Simulation summary

Formula; Symmetry; System; Theory; Remark; Fermi contact term for ⁶⁹Ga [MHz]; ⁶⁹Ga anisotropic hyperfine parameter b (A∥ = a + 2b) [MHz]
wurtzite GaN; P63mc; As on N's site next to Mn on Ga's site, charge -1, spin 5/2, about C3v symmetry, nucleus: Ga with 4 N at 1.95 to 1.96 Å, 4.64 Å from the atom with the most spin; DD-PBE0 on HSE06 geometries; the isotropic part lacks core polarization; 19.4; 0.99
monoclinic gallium oxide; -; Au atom occupying a Ga lattice site, charge +1, spin 1/2, on the Ga site with 6 O at a mean 2.00 Å, about C1 symmetry, nucleus: Ga with 4 O at 1.83 to 1.85 Å, 3.42 Å from the atom with the most spin; DD-PBE0 on HSE06 geometries; the isotropic part lacks core polarization; -22.1; 2.72